Simulation summary

- Rb2GeClBr5 [#107]: DFT-r2SCAN (remark: doubtful) reciprocal of the direction-averaged inverse hole effective mass 1.137 m0
- BaAg2As2 [I4/mmm], -0.8% uniaxial strain along [001]: PET-MAD-S 1.6 (machine-learned potential) energy difference ΔE with respect to the unstrained lattice 0.299 meV per atom, uniaxial normal stress (compression negative) -0.486 GPa